Simulation summary

NiAlTaO₆ (space group P6₃22) was studied in r²SCAN+U, where its mass density equals 7.01 g/cm³ and its energy relative to competing phases equals 183 meV atom⁻¹.
Within DFT-r2SCAN, LuAl3O6 (space group Pna21) is found to have a mass density of 5.79 g/cm³, an energy relative to competing phases of 48 meV atom⁻¹ and a cohesive energy of 6.64 eV/atom.
ZnHfMoO6 (space group P21/c) was studied in DFT-r2SCAN, where its mass density equals 7.05 g/cm³, its energy relative to competing phases equals 80 meV atom⁻¹ and its cohesive energy equals 5.90 eV/atom.
Cs₃SiTe₃ (space group C2/m) was studied in DFT-r2SCAN, where its mass density equals 4.11 g/cm³, its energy relative to competing phases equals -4 meV atom⁻¹ and its cohesive energy equals 2.96 eV/atom.
Within DFT-r2SCAN, Zr₂Cr₃Bi (space group P2₁/m) is found to have a mass density of 7.95 g/cm³, an energy relative to competing phases of 218 meV atom⁻¹, a cohesive energy of 4.01 eV/atom and a total DOS at the Fermi energy of 0.75 per eV per atom.
Within DFT-r2SCAN, DyFe₂Co₃ (space group P6₃mc) is found to have a mass density of 9.01 g/cm³, an energy relative to competing phases of 155 meV atom⁻¹ and a total DOS at the Fermi energy of 0.79 per eV per atom.
Na₂ZnBe₂O₄ (space group Cm) was studied in DFT-r2SCAN, where its mass density equals 2.86 g/cm³, its energy relative to competing phases equals 151 meV atom⁻¹ and its cohesive energy equals 4.54 eV/atom.
W₄Fe₂Ge (space group I4/mmm) (spin polarisation off) was studied in DFT-r2SCAN, where its mass density equals 15.51 g/cm³, its cohesive energy equals 6.13 eV/atom and its total DOS at the Fermi energy equals 1.013 per eV per atom.
trivanadium silicide (space group Fm-3m) was studied in DFT-r2SCAN, where its mass density equals 5.76 g/cm³, its cohesive energy equals 5.05 eV/atom and its total DOS at the Fermi energy equals 1.073 per eV per atom. When V3Si (A15, Pm-3n) is measured, the density is 5.67 g/cm³ (fast-neutron irradiated, hydrostatic weighing).
BiSnGeO5 (space group P1) was studied in r²SCAN+rVV10, where its mass density equals 7.94 g/cm³, its energy relative to competing phases equals 78 meV atom⁻¹ and its cohesive energy equals 4.70 eV/atom.
Within r²SCAN+rVV10, ZrW₂O₇ (space group P2₁/c) is found to have a mass density of 8.39 g/cm³, an energy relative to competing phases of 46 meV atom⁻¹, a cohesive energy of 6.96 eV/atom and a total DOS at the Fermi energy of 0.14 per eV per atom.
Cr3WN4 (space group P-6m2) was studied in DFT-r2SCAN, where its mass density equals 9.12 g/cm³, its energy relative to competing phases equals 315 meV atom⁻¹, its cohesive energy equals 5.15 eV/atom and its total DOS at the Fermi energy equals 0.47 per eV per atom.
Ni₄Pd₁₃Sn₃ (space group Pmm2) was studied in DFT-r2SCAN, where its mass density equals 11.13 g/cm³, its energy relative to competing phases equals 34 meV atom⁻¹, its cohesive energy equals 4.36 eV/atom and its total DOS at the Fermi energy equals 0.48 per eV per atom.
Within r²SCAN+rVV10, rhombohedral bismuth telluride (space group R-3m) is found to have a mass density of 7.59 g/cm³ and a cohesive energy of 2.79 eV/atom. As measured, it has a density of 7.73 g/cm³ (298 K) and a cohesive energy of 2.34 eV per atom (heats of formation).
Within DFT-r2SCAN, Ca₄Ga₅As (space group Pmc2₁) (spin polarisation off) is found to have a mass density of 4.29 g/cm³, a cohesive energy of 3.32 eV/atom and a total DOS at the Fermi energy of 0.083 per eV per atom.
Within DFT-r2SCAN, Y₂MgO₄ (space group Fd-3m) is found to have a mass density of 4.41 g/cm³, an energy relative to competing phases of 189 meV atom⁻¹ and a cohesive energy of 6.47 eV/atom.